compound; case; theory; remark; vacuum level offset ΔE_vac (positive polar face minus negative polar face) [eV]
vacuum-separated HfO2 (101) slab containing 8 cation planes and constructed from the non-centrosymmetric orthorhombic structure (space group Pca2_1); polarization along c, NH substituted for O on both surfaces, 1 per surface per 36 Å² cell; LDA on r2SCAN+rVV10 geometries; "not checked against measurements; it may have no barrier to the lower form; sensitive to the arrangement of H; only metastable"; -1.75
vacuum-separated Hf0.5Zr0.5O2 (011) slab containing 7 cation planes and constructed from the non-centrosymmetric orthorhombic structure (space group Pca2_1); spontaneous polarization along c, Hf/Zr/Hf/Zr plane sequence, bare slab; r2SCAN on r2SCAN+rVV10 geometries; "not checked against measurements; it may have no barrier to the lower form; only metastable"; -1.82
vacuum-separated ZrO2 (111) slab containing 5 cation planes and constructed from the non-centrosymmetric orthorhombic structure (space group Pca2_1); P along [001], double-sided H2O adsorption (4 per face) with 1 H⁺ removed at P+ and re-adsorbed at P−, all per 46 Å² cell; PBEsol on r2SCAN+rVV10 geometries; "not checked against measurements; some molecules are loosely bound and turn easily; sensitive to the arrangement of H"; 0.81